## gas-phase reaction SiI3OCH(CH2N(CH3)2)(CH3) → CH3N(CH3)CH2CHCH2 + SiI3OH
ωB97M(2)//PBE0-D3(BJ) results
remark: not checked against measurements
reaction enthalpy ΔrH at T = 298 K: 81.3 kJ/mol

## gas-phase reaction InH2(NCO) → InH + HNCO
CCSD(T)//PBE0-D3(BJ) results
remark: not checked against measurements
reaction enthalpy ΔHr at T = 298 K: 69.4 kJ/mol

## homogeneous gas reaction RuCl2(CO)3 + H → RuCl(CO)3 + HCl (abstraction by H)
CCSD(T)//ωB97X-D3(BJ) results
remark: the same calculation in ωB97M-V missed its lab check on transition metals' reaction enthalpies
enthalpy change of the reaction at 298 K: -137.1 kJ/mol

## gas-phase reaction Al(Me-amd)I2 → Al(Me-amd)I + I, Me-amd: N,N'-dimethylacetamidinate
CCSD(T)//PBE0-D3(BJ) results
remark: not checked against measurements
reaction enthalpy ΔrH at T = 298 K: 362.8 kJ/mol

## gas-phase reaction SiH2Br2 → SiHBr + HBr
rev-vdW-DF2//PBE0-D3(BJ) results
remark: not checked against measurements
reaction enthalpy ΔrH at T = 298 K: 252.5 kJ/mol

## ligand-exchange pathway from MoO2Br2 + AlCl3 to MoO2BrCl + AlBrCl2 in the gas phase
CCSD(T)//ωB97X-D3(BJ) results
remark: not checked against measurements
enthalpy change of the reaction at 298 K: 8.4 kJ/mol

## the gas-phase reaction cyclo[CH(SiI3)CHCHCHCH] → Cp + SiI3
RPBE//PBE0-D3(BJ) results
remark: not checked against measurements
reaction enthalpy ΔrH at T = 298 K: 200.3 kJ/mol

## gas-phase reaction Al(CH2CHCH2)I2 → AlHI2 + CH2CCH2
rev-vdW-DF2//PBE0-D3(BJ) results
remark: not checked against measurements
reaction enthalpy ΔrH at T = 298 K: 153.7 kJ/mol

## the gas-phase reaction Ru(allyl)2(cod) + NH3 → Ru(allyl)(NH2)(cod) + propene, cod: 1,5-cyclooctadiene
ωB97M-V//PBE0-D3(BJ) results
remark: not checked against measurements
reaction enthalpy ΔHr at T = 298 K: 94.9 kJ/mol
reaction Gibbs energy, ΔrG, at T = 298 K and p = 1 bar: 78 kJ/mol
reaction Gibbs energy, ΔrG, at T = 500 K and p = 1 bar: 67 kJ/mol
reaction Gibbs energy, ΔrG, at T = 700 K and p = 1 bar: 57 kJ/mol

## gas-phase reaction AlH2Cl → AlHCl + H
optB88-vdW//PBE0-D3(BJ) results
remark: not checked against measurements
reaction enthalpy ΔrH at T = 298 K: 340.0 kJ/mol

## gas-phase reaction PBr3 + NH3 → PBr2(NH2) + HBr
PBE0-D3(BJ) results
remark: not checked against measurements
reaction enthalpy ΔHr at T = 298 K: 8.1 kJ/mol
reaction entropy at 298 K and 1 bar: 9 J/(mol K)

## ligand-exchange pathway from NbBr5 + Zn(C2H5)2 to Nb(C2H5)Br4 + Zn(C2H5)Br in the gas phase
ωB97M-V//ωB97X-D3(BJ) results
remark: not checked against measurements
enthalpy change of the reaction at 298 K: -77.3 kJ/mol
Gibbs free energy of the products relative to the reactants at 100 °C and 1 bar: -78.3 kJ/mol
Gibbs free energy of the products relative to the reactants at 200 °C and 1 bar: -78.8 kJ/mol
Gibbs free energy of the products relative to the reactants at 300 °C and 1 bar: -79.4 kJ/mol
Gibbs free energy of the products relative to the reactants at 400 °C and 1 bar: -80.0 kJ/mol

## ligand-exchange pathway from SiBr4 + SiH3N(CH3)2 to SiBr3N(CH3)2 + SiH3Br in the gas phase
ωB97M-V//ωB97X-D3(BJ) results
remark: not checked against measurements
enthalpy change of the reaction at 298 K: -35.8 kJ/mol
Gibbs free energy of the products relative to the reactants at 100 °C and 1 bar: -39.7 kJ/mol
Gibbs free energy of the products relative to the reactants at 200 °C and 1 bar: -40.4 kJ/mol
Gibbs free energy of the products relative to the reactants at 300 °C and 1 bar: -41.2 kJ/mol
Gibbs free energy of the products relative to the reactants at 400 °C and 1 bar: -41.9 kJ/mol

## gas-phase reaction Al(iPr-amd)(C2H5)2 → AlH(iPr-amd)(C2H5) + C2H4, iPr-amd: N,N'-diisopropylacetamidinate
rev-vdW-DF2//PBE0-D3(BJ) results
remark: the same calculation in ωB97M-V missed its lab check
reaction enthalpy ΔrH at T = 298 K: 114.5 kJ/mol

## gas-phase reaction Ni(acac)2 + H2 → NiH(acac) + Hacac, acac: acetylacetonato
r2SCAN-D4//PBE0-D3(BJ) results
remark: not checked against measurements; a ground state's spin is unsure; the program warned about an electronic state
reaction enthalpy ΔHr at T = 298 K: 182.8 kJ/mol

## gas-phase silylation reaction IrCl3 + SiH4 → Ir(SiH3)Cl2 + HCl
PW6B95-D3(BJ)//ωB97X-D3(BJ) results
remark: not checked against measurements; strong spin-orbit coupling is left out
enthalpy change of the reaction at 298 K: -86.5 kJ/mol